Computed values

GeS₂ (germanium disulfide) [Ibam] by r2SCAN+D3(BJ) (remark: doubtful: it includes the strain energy of another functional's geometry) -> formation enthalpy -0.44 eV per atom [expt.: GeS2 (phase not stated): formation enthalpy -125.4 kJ/mol, or -0.4332 eV/atom (298 K)]
SnPb₃Se₂Te₂ [I4/mmm] by SevenNet-l3i5 (machine-learned potential) -> formation enthalpy -0.44 eV per atom
VW₂Si₆ [C2/m] by DFT-PBE (remark: doubtful: it includes the strain energy of another functional's geometry) -> formation enthalpy -0.37 eV per atom
P₄Se₅S [Cm] by r2SCAN+D4 -> formation enthalpy 0.01 eV per atom
Al₃P₂As [P3m1] by TPSS (remark: doubtful: it includes the strain energy of another functional's geometry) -> formation enthalpy -0.59 eV per atom
HgSiN₂ [P3m1] by DFT-PBE -> formation enthalpy 0.29 eV per atom
Ga₆P₅N [P31m] by WC (remark: doubtful: it includes the strain energy of another functional's geometry) -> formation enthalpy -0.38 eV per atom
HfO2 [Pca21] by SevenNet-l3i5 (machine-learned potential) -> formation enthalpy -3.53 eV per atom [expt.: HfO2 (phase not stated): formation enthalpy -1140 kJ/mol]
In₁₂P₆As₃BiSb₂ [P1] by DFT-PBEsol -> formation enthalpy -0.12 eV per atom
HfSeTe [P3m1], two-dimensional (2D) nanosheet, 1L by PW91 (remark: doubtful: it includes the strain energy of another functional's geometry) -> formation enthalpy -1.09 eV per atom
CdCuS₂ [P3m1] by DFT-PBE (remark: doubtful: it includes the strain energy of another functional's geometry) -> formation enthalpy -0.30 eV per atom
NbAs₂ (niobium diarsenide) [C2/m] by DFT-PBEsol -> formation enthalpy -0.60 eV per atom